DFT results

With DFT-r2SCAN, we obtain for CaRh₂GaSn intermetallic in P4/nmm a states at the Fermi level per eV per atom of its element (Ca 3d) of 0.28, a states at the Fermi level per eV per atom of its element (Rh 4d) of 0.48, a states at the Fermi level per eV per atom of its element (Ga 4s) of 0.042, a states at the Fermi level per eV per atom of its element (Ga 4p) of 0.44, a states at the Fermi level per eV per atom of its element (Sn 5s) of 0.064 and a states at the Fermi level per eV per atom of its element (Sn 5p) of 0.47.